{"formula": "Au2IBr", "sg": "I41md", "xc": "r²SCAN+rVV10", "calculated VBM–CBM gap [eV]": 1.96}
{"formula": "CsS3", "sg": "P-1", "xc": "G0W0 with spin-orbit coupling", "calculated VBM–CBM gap [eV]": 3.21}
{"formula": "Rb2LiLuF6", "sg": "P63mc", "xc": "HSE06", "calculated VBM–CBM gap [eV]": 8.59}
{"formula": "I6BrCl", "sg": "P1", "xc": "HSE06", "calculated VBM–CBM gap [eV]": 1.77}
{"formula": "ordered Na0.5Li0.5SbO3", "sg": "C2/m", "xc": "HSE06", "calculated VBM–CBM gap [eV]": 4.78}
{"formula": "Ba4AlSbO8", "sg": "Cmmm", "xc": "r2SCAN", "calculated VBM–CBM gap [eV]": 3.51}
{"formula": "YMnIn", "sg": "P-62m", "xc": "r2SCAN", "calculated VBM–CBM gap [eV]": 0.00}
{"formula": "Lu3Hf4Nb3O20", "sg": "P-1", "xc": "r²SCANh", "calculated VBM–CBM gap [eV]": 4.93}
{"formula": "TlCaBr3", "sg": "Pnma", "xc": "HSE06", "calculated VBM–CBM gap [eV]": 4.83}
{"formula": "RbNa2VO4", "sg": "I-42m", "xc": "HSE06", "calculated VBM–CBM gap [eV]": 5.49}
{"formula": "Ba2BeH6", "sg": "Fm-3m", "xc": "r²SCANh", "calculated VBM–CBM gap [eV]": 3.33}
{"formula": "La2GeI2", "sg": "P-3m1", "xc": "HSE06", "calculated VBM–CBM gap [eV]": 0.65}
{"formula": "Li3CoH6", "sg": "P21/c", "xc": "PBE", "calculated VBM–CBM gap [eV]": 2.28}
{"formula": "LuYCl6", "sg": "R3", "xc": "r²SCAN0", "calculated VBM–CBM gap [eV]": 7.50}
{"formula": "Ba3GaS4Cl", "sg": "Pnma", "xc": "HSE06", "calculated VBM–CBM gap [eV]": 4.19}
{"formula": "Lu2I2Br", "sg": "C2/m", "xc": "r²SCAN+D4", "calculated VBM–CBM gap [eV]": 0.71}